Calculated properties

- cyclo[CCHCHCHCHCH](ads) on Ir(111): optB88-vdW//rev-vdW-DF2 (remark: the same calculation in rev-vdW-DF2 missed its lab check) energy of formation from CH4(g) and H2(g) 5.32 eV
- tetragonal Al3Ti (titanium trialuminide) in I4/mmm, titanium antisite on the aluminum site (TiAl), the 4d Al site, D022 structure: PBEsol + dilute-defect thermodynamics (remark: not checked against measurements) E_f,eff (low T, stoichiometric composition) 1.71 eV
- clean Mo(110), reaction [C4H9S]* + MoOF4 → F* + [C4H9S]MoOF3* at a full inhibitor layer of butanethiol (bound by BuSH → C4H9S* + ½ H2; 5.9 per nm²), 1.54 nm² cell: r²SCAN+rVV10 (remark: not checked against measurements) energy of the adsorbed products relative to the separated reactants -0.89 eV, reaction energy from the separated reactants to the separated products 1.95 eV
- C adatoms on the Si-terminated (011) surface of MnP-type RhSi (axes b < a < c), 1.58 nm² cell: r²SCAN+rVV10//rev-vdW-DF2 (remark: not checked against measurements; the surface itself rearranges) average formation energy per adsorbate at a coverage of 10.1 nm⁻², relative to gas-phase CH4 and H2 3.23 eV
- rhombohedral Pb2ZrTiO6 (PZT 50/50) in R3m, arsenic dopant on a zirconium site (AsZr): r²SCAN Q_Bader(As), q = +1 2.81 e, Q_Bader(As), q = -1 1.82 e
- an isolated pair of neutral Ca and Tc atoms, lowest electronic state found, relative to the separate atoms: scalar-relativistic r²SCAN (remark: not checked against measurements) two-body interaction energy at 0.25 Å separation 9057.1 eV, two-body interaction energy at 0.3 Å separation 6018.3 eV, two-body interaction energy at 0.35 Å separation 4119.6 eV, two-body interaction energy at 0.4 Å separation 2854.3 eV, two-body interaction energy at 0.45 Å separation 2047.1 eV, two-body interaction energy at 0.5 Å separation 1509.3 eV
- one CH4 molecule on free-standing monolayer h-BN with a ten-atom hole (two fused rings) whose 8 rim atoms each carry one H, the relaxed defect's two sides differ, and one is called the upper, at the transition state for passing through: r²SCAN+rVV10 longest C-H bond length in the molecule 1.092 Å, pore expansion ⟨Δr_∥⟩ (mean in-plane displacement of the nearest atoms, positive away from the guest) 0.12 angstrom, maximum atomic displacement Δr_max within the membrane 1.51 angstrom, substrate deformation energy 0.27 eV, net spin magnetic moment μ_s 0.00 μB
- reaction CHCHCHC* + O* → CCHCHC* + OH* on the Ru(0001) surface: optB88-vdW//rev-vdW-DF2 (remark: not checked against measurements) reaction energy for separately adsorbed reactants and products 0.48 eV